DFT results

| formula | symmetry | system | functional | remark | result |
|---|---|---|---|---|---|
| AlWTaTi(110) surface | P4mm | t_film = 9.2 Å | GGA-PBEsol | - | average DOS within approximately ±0.2 eV of the Fermi level 0.794 states/eV per atom |
| Cd5S3Se2 | C2 | In substituting for Cd (site 1 of 3), 1 in 15 | HSE | doubtful: it includes the strain energy of another functional's geometry | substitution energy 1.07 eV |